Calculated properties

Crystal; Space group; Case; Method; Remark; Change in unrelaxed cleavage energy per Bi atom with respect to the pristine crystal [eV]; Critical stress σ_c for rigid cleavage, estimated at the r²SCAN peak-stress opening [GPa]; Peak traction change Δσ_max/σ_max,0 relative to the pure crystal (estimated at the r²SCAN peak opening) [%]
elemental rhodium; Fm-3m; cleavage fracture on a (111) plane decorated with Bi_Rh substitutional defects, Bi coverage 4.0 atoms nm⁻² or 1 per 4 primitive 1×1 cells, no net cell charge, cleavage through a 2.19 Å interlayer gap; PBEsol on rescaled r2SCAN geometries; not checked against measurements; -1.84; 28.5; -24.7